Within r2SCAN, an In atom (bonded to 6 O; 2.95 Å from the defect) at interstitial H (charge -1; as a hydroxyl; nearest metals In at 2.2 Å, In at 2.5 Å, Zn at 2.5 Å, In at 2.9 Å and Zn at 3.2 Å) in a-InZnO (In:Zn = 2:1) (remark: not checked against measurements; a learned potential made the glass; it may ionize in a larger cell; metals trap two of the electrons, and in HSE06 such forms are almost never as stable as charge +1; without the cell's charged background, about 0.2 eV higher per unit of positive charge; with the core hole its sign may differ) is found to have an initial-state In 1s binding energy relative to the average for indium in the defect-free film of -0.28 eV and an initial-state In 1s core-level shift (CLS) from the same atom's binding energy in the pristine structure of 0.24 eV. Within r2SCAN, an In atom (bonded to 5 O; 3.33 Å from the defect) at an O vacancy holding one H (charge -1; as H on metal; the missing O was bonded to 2 In and 2 Ga; nearest metals Ga at 1.8 Å, In at 2.4 Å, Ga at 2.5 Å, In at 3.1 Å and In at 3.3 Å) in amorphous phase of In-Ga-Zn-O with 2:3:1 cation stoichiometry (remark: not checked against measurements; a learned potential made the glass; it may ionize in a larger cell; metals trap two of the electrons, and in HSE06 such forms are almost never as stable as charge +1; without the cell's charged background, about 0.2 eV higher per unit of positive charge; with the core hole its sign may differ) is found to have an initial-state In 1s binding energy relative to the average for indium in the defect-free film of -0.03 eV and an initial-state In 1s core-level shift (CLS) from the same atom's binding energy in the pristine structure of 0.30 eV. Within r2SCAN, an In atom (bonded to 5 O; 2.67 Å from the defect) at interstitial H (charge +1; as a hydroxyl; nearest metals Zn at 2.4 Å, Ga at 2.5 Å, Ga at 2.5 Å, In at 2.7 Å and In at 2.8 Å) in amorphous phase of In-Ga-Zn-O with 1:4:1 cation stoichiometry (remark: not checked against measurements; a learned potential made the glass; without the cell's charged background, about 0.2 eV higher per unit of positive charge; with the core hole its sign may differ) is found to have an initial-state In 1s binding energy relative to the average for indium in the defect-free film of 0.06 eV and an initial-state In 1s core-level shift (CLS) from the same atom's binding energy in the pristine structure of 0.37 eV. Within r2SCAN, an In atom (bonded to 6 O; 3.73 Å from the defect) at an O vacancy holding one H (charge +1; as H on metal; the missing O was bonded to 4 In; nearest metals In at 2.0 Å, In at 2.3 Å, In at 2.4 Å, In at 2.5 Å and In at 3.3 Å) in a-InGaO (In:Ga = 2:1) (remark: not checked against measurements; a learned potential made the glass; includes a lasting rearrangement of the glass; without the cell's charged background, about 0.2 eV higher per unit of positive charge; with the core hole its sign may differ) is found to have an initial-state In 1s binding energy relative to the average for indium in the defect-free film of -0.34 eV and an initial-state In 1s core-level shift (CLS) from the same atom's binding energy in the pristine structure of -0.39 eV. Within r2SCAN, an In atom (bonded to 5 O; 3.95 Å from the defect) at an O vacancy holding two H (charge +2; as one H on metal and a hydroxyl; the missing O was bonded to 2 In and 2 Zn; nearest metals In at 2.1 Å, Zn at 2.1 Å, Zn at 2.4 Å, In at 2.8 Å and Zn at 3.0 Å) in a-InZnO (In:Zn = 1:2) (remark: not checked against measurements; a learned potential made the glass; without the cell's charged background, about 0.2 eV higher per unit of positive charge; with the core hole its sign may differ) is found to have an initial-state In 1s binding energy relative to the average for indium in the defect-free film of -0.28 eV and an initial-state In 1s core-level shift (CLS) from the same atom's binding energy in the pristine structure of -0.01 eV. An In atom (bonded to 5 O and 1 H; to 5 O without the defect; 2.33 Å from the defect) at an O vacancy holding two H (charge 0; as two H on metals; the missing O was bonded to 1 In and 2 Ga; nearest metals Ga at 2.0 Å, In at 2.0 Å, Ga at 2.4 Å, Ga at 3.0 Å and Ga at 3.2 Å) in amorphous In-Ga oxide (In:Ga = 1:5) was studied in r2SCAN (remark: not checked against measurements; a learned potential made the glass; with the core hole its sign may differ), where its initial-state In 1s binding energy relative to the average for indium in the defect-free film equals 0.17 eV and its initial-state In 1s core-level shift (CLS) from the same atom's binding energy in the pristine structure equals -0.02 eV. Within r2SCAN, an In atom (bonded to 5 O and 1 H; to 6 O without the defect; 2.12 Å from the defect) at an O vacancy with one H 3.1 Å away (charge -1; as H on metal; the missing O was bonded to 4 In; the metals nearest to the vacant site are In at 1.7 Å, In at 1.9 Å, In at 2.2 Å, In at 3.1 Å and In at 3.7 Å) in amorphous phase of In-Ga-Zn-O with 10:1:1 cation stoichiometry (remark: not checked against measurements; a learned potential made the glass; it may ionize in a larger cell; metals trap two of the electrons, and in HSE06 such forms are almost never as stable as charge +1; without the cell's charged background, about 0.2 eV higher per unit of positive charge; with the core hole its sign may differ) is found to have an initial-state In 1s binding energy relative to the average for indium in the defect-free film of 0.27 eV and an initial-state In 1s core-level shift (CLS) from the same atom's binding energy in the pristine structure of 0.41 eV. An In atom (bonded to 5 O; 3.09 Å from the defect) at interstitial H (charge -1; as H on metal; nearest metals In at 1.8 Å, Zn at 2.6 Å, In at 3.1 Å, Zn at 3.1 Å and Zn at 3.1 Å) in a-InZnO (In:Zn = 1:1) was studied in r2SCAN (remark: not checked against measurements; a learned potential made the glass; usually not the lowest form at this charge; without the cell's charged background, about 0.2 eV higher per unit of positive charge; with the core hole its sign may differ), where its initial-state In 1s binding energy relative to the average for indium in the defect-free film equals 0.09 eV and its initial-state In 1s core-level shift (CLS) from the same atom's binding energy in the pristine structure equals 0.18 eV. Within r2SCAN, an In atom (neighbours O at 2.17, 2.18, 2.18, 2.20, 2.22 and 2.29 Å; nearest metal Zn at 3.15 Å) in a-InZnO (In:Zn = 1:5) (defect-free, quenched sample 4) (remark: not checked against measurements; a learned potential made the glass) is found to have an initial-state In 1s binding energy relative to the average for indium in the defect-free film of -0.28 eV. Within r2SCAN, an In atom (with a share of the trapped electrons; neighbours O at 2.17, 2.20, 2.25 and 2.36 Å; nearest metal Ga at 2.66 Å; 4.73 Å from the defect) at an O vacancy holding one H (charge -1; as H on metal; the missing O was bonded to 1 In, 1 Ga and 1 Zn; nearest metals Zn at 1.5 Å, In at 2.1 Å, Ga at 2.5 Å, Zn at 3.3 Å and Zn at 3.4 Å) in amorphous phase of In-Ga-Zn-O with 5:1:3 cation stoichiometry (remark: not checked against measurements; a learned potential made the glass; it may ionize in a larger cell; metals trap two of the electrons, and in HSE06 such forms are almost never as stable as charge +1; without the cell's charged background, about 0.2 eV higher per unit of positive charge; with the core hole its sign may differ) is found to have an initial-state In 1s binding energy relative to the average for indium in the defect-free film of 0.18 eV and an initial-state In 1s core-level shift (CLS) from the same atom's binding energy in the pristine structure of 0.32 eV. An In atom (bonded to 6 O; 2.65 Å from the defect) at interstitial H (charge -1; as a hydroxyl; nearest metals Zn at 2.4 Å, In at 2.7 Å, In at 3.1 Å, Ga at 3.1 Å and Ga at 3.2 Å) in amorphous phase of In-Ga-Zn-O with 4:1:1 cation stoichiometry was studied in r2SCAN (remark: not checked against measurements; a learned potential made the glass; it may ionize in a larger cell; metals trap two of the electrons, and in HSE06 such forms are almost never as stable as charge +1; includes a lasting rearrangement of the glass; without the cell's charged background, about 0.2 eV higher per unit of positive charge; with the core hole its sign may differ), where its initial-state In 1s binding energy relative to the average for indium in the defect-free film equals -0.26 eV and its initial-state In 1s core-level shift (CLS) from the same atom's binding energy in the pristine structure equals 0.33 eV. An In atom (bonded to 6 O; 3.49 Å from the defect) at an O vacancy holding one H (charge +1; as H on metal; the missing O was bonded to 1 In and 2 Ga; nearest metals Ga at 1.9 Å, Ga at 2.2 Å, In at 2.8 Å, In at 3.4 Å and In at 3.5 Å) in amorphous phase of In-Ga-Zn-O with 3:1:1 cation stoichiometry was studied in r2SCAN (remark: not checked against measurements; a learned potential made the glass; without the cell's charged background, about 0.2 eV higher per unit of positive charge; with the core hole its sign may differ), where its initial-state In 1s binding energy relative to the average for indium in the defect-free film equals -0.32 eV and its initial-state In 1s core-level shift (CLS) from the same atom's binding energy in the pristine structure equals 0.14 eV. Within r2SCAN, an In atom (with a share of the trapped electrons; neighbours O at 2.09, 2.17, 2.17, 2.23 and 2.35 Å; nearest metal Ga at 2.73 Å; 4.86 Å from the defect) at interstitial H (charge -1; as a hydroxyl; nearest metals Ga at 2.4 Å, Ga at 2.5 Å, Ga at 2.5 Å, In at 2.9 Å and Ga at 3.2 Å) in a-InGaO (In:Ga = 1:2) (remark: not checked against measurements; a learned potential made the glass; metals trap two of the electrons, and in HSE06 such forms are almost never as stable as charge +1; without the cell's charged background, about 0.2 eV higher per unit of positive charge; with the core hole its sign may differ) is found to have an initial-state In 1s binding energy relative to the average for indium in the defect-free film of -0.27 eV and an initial-state In 1s core-level shift (CLS) from the same atom's binding energy in the pristine structure of -0.07 eV. An In atom (with a share of the trapped electrons; neighbours O at 2.16, 2.19, 2.25 and 2.35 Å; nearest metal Zn at 2.81 Å; 1.76 Å from the defect) at an O vacancy (charge 0; the missing O was bonded to 2 In and 2 Zn; nearest metals Zn at 1.4 Å, In at 1.8 Å, Zn at 1.9 Å, In at 2.5 Å and In at 3.5 Å) in amorphous phase of In-Ga-Zn-O with 2:1:3 cation stoichiometry was studied in r2SCAN (remark: not checked against measurements; a learned potential made the glass; with the core hole its sign may differ), where its initial-state In 1s binding energy relative to the average for indium in the defect-free film equals 0.66 eV and its initial-state In 1s core-level shift (CLS) from the same atom's binding energy in the pristine structure equals 0.13 eV. An In atom (bonded to 6 O; 3.71 Å from the defect) at an O vacancy holding one H (charge +1; as H on metal; the missing O was bonded to 4 In; nearest metals In at 2.0 Å, In at 2.2 Å, In at 2.2 Å, In at 2.3 Å and Ga at 3.3 Å) in amorphous phase of In-Ga-Zn-O with 3:2:1 cation stoichiometry was studied in r2SCAN (remark: not checked against measurements; a learned potential made the glass; without the cell's charged background, about 0.2 eV higher per unit of positive charge; with the core hole its sign may differ), where its initial-state In 1s binding energy relative to the average for indium in the defect-free film equals -0.18 eV and its initial-state In 1s core-level shift (CLS) from the same atom's binding energy in the pristine structure equals 0.02 eV. An In atom (bonded to 6 O; to 5 O without the defect; 3.78 Å from the defect) at interstitial H (charge -1; as H on metal; nearest metals Zn at 1.6 Å, Ga at 1.8 Å, Ga at 2.6 Å, Ga at 3.2 Å and In at 3.2 Å) in amorphous phase of In-Ga-Zn-O with 1:2:1 cation stoichiometry was studied in r2SCAN (remark: not checked against measurements; a learned potential made the glass; usually not the lowest form at this charge; includes a lasting rearrangement of the glass; without the cell's charged background, about 0.2 eV higher per unit of positive charge; with the core hole its sign may differ), where its initial-state In 1s binding energy relative to the average for indium in the defect-free film equals -0.40 eV and its initial-state In 1s core-level shift (CLS) from the same atom's binding energy in the pristine structure equals -0.20 eV.